{"formula": "rutile GeO2 (P42/mnm) with Hf on 6.25% of the Ge sites (2.2×10²¹ cm⁻³)", "case": "periodic array of neutral dopants, at the undoped r2SCAN lattice, no spin-orbit coupling", "xc": "TASK on r2SCAN geometries", "remark": "not checked against measurements", "mean energy of the Hf d level in the conduction band (above the valence band edge) [eV]": 6.62, "bottom of the Hf d level in the conduction band (above the valence band edge) [eV]": 5.51, "top of the Hf d level in the conduction band (above the valence band edge) [eV]": 7.78, "filling of the Hf d level in the conduction band [%]": 0.0, "share on Hf of the Hf d level in the conduction band [%]": 51}